First-principles data

CsK2Rb2F5 [C2/m] (-2% [001] uniaxial strain) was studied in revPBE0, where its calculated lowest direct band-gap energy E_dir equals 8.813 eV.
YGaTe2 [Amm2] was studied in DFT-r2SCAN (remark: doubtful: this method may have relaxed the cell to another structure than the given one), where its minimum optical phonon frequency ω_min at the Γ point (imaginary modes negative) equals 52.04 cm⁻¹.
Sr3Se2Te [P-3m1] was studied in DFT-PBEsol, where its C13 equals 29.12 GPa, its C33 equals 66.83 GPa, its C44 equals 34.89 GPa, its Poisson's ratio ν_H in the Hill approximation equals 0.239, its polycrystalline P-wave velocity equals 4.015 km s⁻¹ and its S-wave velocity of the polycrystalline material equals 2.353 km s⁻¹.
dipotassium diselenide [P63/mmc] was studied in optPBE-vdW, where its atomic volume equals 34.6 Å³ per atom.
Sc3CoAl3Sn2 [P-62m] was studied in MACE-MPA-0 (machine-learned potential) (remark: without LO-TO splitting), where its highest optical phonon frequency at Γ equals 341 cm⁻¹.
Within PET-OMat-S (machine-learned potential), Zr3Pt2NiGa3 [P-62m] is found to have a K_0 of 146 GPa.
Within HSE06+D3(BJ), Bi3AlSe6 [R3m] is found to have a heat of formation of -0.51 eV atom⁻¹.
Within rSCAN, Ni2AuAl [P4/mmm] is found to have an atomic volume of 12.7 Å³ per atom.
Cs2RbScF6 [Fm-3m] was studied in vdW-DF-cx, where its calculated lowest direct band-gap energy E_dir equals 7.019 eV.
Ce2N2S [P-3m1] (on the lattice of Ce2N2Se) was studied in DFT-HSE06, where its minimum optical phonon frequency ω_min at the Γ point (imaginary modes negative) equals 107.1 cm⁻¹.
Within WC, ZrNi2P2 [I4/mmm] is found to have a DOS near E_F (about ±0.2 eV) of 0.392 states/eV per atom.
TaTiMo10 [P-1] was studied in DFT-PBEsol, where its polycrystalline P-wave velocity equals 6.260 km s⁻¹, its S-wave velocity of the polycrystalline material equals 3.318 km s⁻¹ and its Debye characteristic temperature from elastic data equals 443.1 K.
Na2HgCl3I [P1] (in the Ag2HgCl3I lattice) was studied in DFT-r2SCAN (remark: without LO-TO splitting), where its highest optical phonon frequency at Γ equals 256 cm⁻¹.
Within HSE12s, Si3C [P-3m1] (+1% [11-20] uniaxial strain) is found to have a calculated E_gap of 0.00 eV.
Within DFT-PBEsol, MgCdBe4Te6 [P3m1] is found to have a K_0 of 50 GPa.
K3Li2I5 [Imm2] was studied in MACE-MPA-0 (machine-learned potential), where its K_0 equals 11 GPa.